Simulation summary

Within DFT (PBEsol), LaYScGaC [No. 47] (superlattice with a 1 + 1 repeat) is found to have a mean distance from La to its 2 nearest neighbours of 2.539 Å.